DFT results

crystal & system & functional & remark & thermochemical threshold at 0 K [eV] \\
\hline
gas-phase electron-impact dissociative ionization NbF + e⁻ → Nb⁺ + F + 2e⁻ & - & B2GP-PLYP-D3(BJ)//ωB97X-D3(BJ) & not checked against measurements; an atom's spin-orbit lowering may be too small & 12.55 \\
gas-phase dissociative ionization e⁻ + Nb(NMe2)4 → Nb(NMe2)3⁺ + NMe2 + 2 e⁻ & - & B2GP-PLYP-D3(BJ)//ωB97X-D3(BJ) & not checked against measurements & 8.58 \\
the gas-phase dissociative ionization e⁻ + CF3CF=CHF → CF3CFCH + F⁺ + 2 e⁻ & parent molecule: (Z)-1,2,3,3,3-pentafluoropropene & B2GP-PLYP-D3(BJ)//ωB97X-D3(BJ) & this method's mean absolute error is over its lab check's limit & 22.54 \\
gas-phase dissociative ionization e⁻ + AlMe2(iBu) → AlMe(iBu) + CH3⁺ + 2 e⁻ & - & PBE0-D3(BJ)//ωB97X-D3(BJ) & not checked against measurements & 13.36 \\
the gas-phase dissociative electron attachment e⁻ + TiFCl → TiF + Cl⁻ & - & B2GP-PLYP-D3(BJ)//ωB97X-D3(BJ) & not checked against measurements & 1.49 \\
gas-phase dissociative electron attachment e⁻ + Ge(OH)(Me-amd) → Ge(Me-amd) + OH⁻ & Me-amd: N,N'-dimethylacetamidinato & r²SCAN-D4//ωB97X-D3(BJ) & not checked against measurements & 2.38 \\
the gas-phase dissociative ionization e⁻ + CF3OH → CF3 + OH⁺ + 2 e⁻ & parent molecule: trifluoromethanol & CCSD(T)//ωB97X-D3(BJ) & - & 17.80 \\
gas-phase dissociative electron attachment e⁻ + TiCl3(NHMe) → TiCl3 + NHMe⁻ & - & B2GP-PLYP-D3(BJ)//ωB97X-D3(BJ) & not checked against measurements & 3.10 \\
gas-phase dissociative ionization e⁻ + Zr(NMe2)2(OH) → Zr(NMe2)(OH) + NMe2⁺ + 2 e⁻ & - & r²SCAN-D4//ωB97X-D3(BJ) & not checked against measurements; a ground state's spin is unsure; the ion is taken intact, though it has a lower isomer & 12.45 \\
gas-phase dissociative ionization e⁻ + AlMe2(acac) → AlMe2 + acac⁺ (rearranged) + 2 e⁻ & acac: acetylacetonato & B2GP-PLYP-D3(BJ)//ωB97X-D3(BJ) & not checked against measurements & 14.33 \\
gas-phase dissociative electron attachment e⁻ + SeH(OMe) → Se(OMe) + H⁻ & - & r²SCAN-D4//ωB97X-D3(BJ) & not checked against measurements & 2.21 \\
gas-phase dissociative ionization e⁻ + InCl2(NMe2) → InCl2⁺ + NMe2 + 2 e⁻ & - & B2GP-PLYP-D3(BJ)//ωB97X-D3(BJ) & not checked against measurements & 10.54 \\